Simulation summary

Formula; Case; Theory; Remark; Distance from Ru to its nearest bonded Al neighbour [Å]; d_max(Ru–Al) [Å]; Shortest Ru–Ru bond [Å]; Longest Ru–Ru bond [Å]; Shortest Ru(surface)–C(adsorbate) bond length [Å]; Length of the longest ruthenium–carbon bond to the adsorbed species [Å]
pristine RuAl(110); "surface Ru atom (bonded to 6 Al and 4 Ru, and to 2 C and Ni of the adsorbate; 0.2 Å above the adsorbate-free surface's top heavy atom; one of 2 alike) beside intact adsorbed NiCp2, surface coverage 1.00 nm⁻²"; r2SCAN+rVV10; partly dissociated, with a bond stretched by over 18%; 2.57; 2.69; 2.92; 3.11; 2.32; 2.46